Formula, Case, Method, Remark, Ligand uptake energy (negative = exothermic) [eV]
bare anatase TiO2(101), "reaction Ti(hfac)2* + Hhfac(g) → Ti(hfac)3* + H* (on O) at a top Ti atom (originally bonded to 5 O), periodic surface cell, 1.55 nm² in area", ωB97M-V//r2SCAN+rVV10, not checked against measurements; a state may be metastable; crowded by its periodic images; the last uptake includes an O atom's return to its site, -1.22
α-cristobalite SiO2(101) with 4.9 F atoms per nm², "reaction Si* + F* + H2O(g) → Si(OH)* + HF(g) at a top Si atom (originally bonded to 3 O and 1 F), periodic surface cell, 1.63 nm² in area", ωB97M-V//r2SCAN+rVV10, not checked against measurements, 0.33
fluorinated rutile SnO2(110) (9.3 F/nm²), "reaction Sn(hfac)* + F* + Hhfac(g) → Sn(hfac)2* + HF(g) at a top Sn atom (originally bonded to 5 O and 1 F), periodic surface cell, 1.29 nm² in area", rev-vdW-DF2//r2SCAN+rVV10, not checked against measurements; a state may be metastable; crowded by its periodic images; sensitive to the slab's thickness, 1.50
"fluorinated (111) surface of cubic bixbyite Y2O3, 3.1 F atoms/nm²", "reaction Y(acac)2* + F* + Sn(acac)2(g) → Y(acac)3* + SnF(acac)(g) at a top Y atom (originally bonded to 3 O and 3 F), periodic surface cell, 1.94 nm² in area", r2SCAN+rVV10, not checked against measurements; a state may be metastable, 0.34